First-principles data

intermetallic YVZr2 [#156]; MACE-MPA-0 (machine-learned potential); formation energy: 0.3 eV atom⁻¹
NiO, sheet; PBE; formation energy: -0.4 eV atom⁻¹
TaN [P63/mmc]; LAK; formation energy: -1.1 eV atom⁻¹ [experimental value: TaN (phase not stated): formation enthalpy -252 kJ/mol, or -1.31 eV/atom (298 K)]
Pt3Cd3Ga2 [Pmm2]; PET-OMat-S (machine-learned potential); formation energy: -0.2 eV atom⁻¹
ordered Hf0.5Zr0.5 [#187]; PBE; formation energy: 0.0 eV atom⁻¹
Ge2SbInS5 [P3m1]; rVV10; formation energy: -0.4 eV atom⁻¹
nickel antimonide (Ni3Sb) [#59]; SCAN (remark: doubtful: it includes the strain energy of another functional's geometry); formation energy: -0.1 eV atom⁻¹ [experimental value: formation enthalpy -75.3 kJ/mol (δ)]
gallium silicide (GaSi3) [#225]; r2SCAN; formation energy: 0.7 eV atom⁻¹
ordered Ga0.2Al0.8P [#44]; r2SCAN (remark: doubtful: it includes the strain energy of another functional's geometry); formation energy: -0.7 eV atom⁻¹
indium aluminum nitride (In5Al2N7) [#166]; PET-MAD-S 1.6 (machine-learned potential); formation energy: -0.3 eV atom⁻¹
lithium cadmium fluoride (LiCdF3) [#221]; PET-MAD-S 1.6 (machine-learned potential); formation energy: -2.3 eV atom⁻¹
Ta2HfCN2 [#156]; PBEsol; formation energy: -1.2 eV atom⁻¹
magnesium lutetium oxide (MgLu2O4) [#139]; AM05 (remark: doubtful: it includes the strain energy of another functional's geometry); formation energy: -3.0 eV atom⁻¹
vanadium chromium nitride (VCr2N3) [#187]; PBE; formation energy: -0.9 eV atom⁻¹
SrZnOTe [Cmcm]; r2SCAN (remark: doubtful: it includes the strain energy of another functional's geometry); formation energy: -1.6 eV atom⁻¹
MnNbO4 [P2/c]; PBEsol (remark: not the ground state); formation energy: -2.3 eV atom⁻¹
platinum cadmium aluminum arsenide (Pt3Cd3AlAs) [#25]; SevenNet-0 (machine-learned potential); formation energy: -0.3 eV atom⁻¹
ZrSSe [#12]; PBE+D3(BJ); formation energy: -1.5 eV atom⁻¹
ordered MgSi0.5Ge0.5O3 [#146]; LDA (remark: doubtful: it includes the strain energy of another functional's geometry); formation energy: -2.7 eV atom⁻¹
gold aluminum sulfide (AuAlS2) [#164]; r2SCAN; formation energy: -0.5 eV atom⁻¹
samarium cobalt cadmium phosphide (Sm4Co2Cd3P6) [#63]; PBE; formation energy: -0.7 eV atom⁻¹
6H-SiC; SevenNet-l3i5 (machine-learned potential); formation energy: -0.3 eV atom⁻¹ [experimental value: formation enthalpy -65.2 kJ/mol, or -0.338 eV/atom (6H, 298 K)]
tantalum zinc germanide (Ta2ZnGe) [#47]; PET-OMat-S (machine-learned potential); formation energy: 0.0 eV atom⁻¹
NiTiGe2Si2 [#5]; r2SCAN (remark: doubtful: it includes the strain energy of another functional's geometry); formation energy: 0.0 eV atom⁻¹
PtPdFe2 [C2/m]; SevenNet-0 (machine-learned potential); formation energy: -0.1 eV atom⁻¹
cadmium tin oxide (CdSnO3) [#29]; vdW-DF2 (remark: doubtful: it includes the strain energy of another functional's geometry); formation energy: -1.4 eV atom⁻¹
gold tungsten sulfide (Au2WS4) [#12]; PET-MAD-S 1.6 (machine-learned potential) (remark: doubtful: it includes the strain energy of another functional's geometry); formation energy: -0.2 eV atom⁻¹
ordered In0.5Ga0.5Bi [#156]; r2SCAN (remark: doubtful: it includes the strain energy of another functional's geometry); formation energy: 0.0 eV atom⁻¹
indium sulfide (InS) [#194]; r2SCAN+D3(BJ); formation energy: -0.8 eV atom⁻¹ [experimental value: InS (Pnnm): formation enthalpy -133.9 kJ/mol (298 K)]
L21 AlZr2Ti; PBE (remark: not the ground state); formation energy: -0.2 eV atom⁻¹
TaNbN2 [Imm2]; r2SCAN; formation energy: -1.3 eV atom⁻¹
CdYPd [P-62m]; PBEsol; formation energy: -0.7 eV atom⁻¹